First-principles data

SiH3OC(CH3)(CHC(CH3)(O)) adsorbate on Ru(10-11) by rev-vdW-DF2 (remark: a lower, chelated state may have been missed; some starts fell apart, so it may be short-lived) => d_min(O–Ru), adsorbate O to surface Ru 2.07 Å, max. C-C bond length (adsorbate) 1.49 Å, maximum C-O bond length within the adsorbate 1.35 Å, O–Si bond distance in the adsorbate 1.68 Å, maximum Si-H bond length within the adsorbate 1.49 Å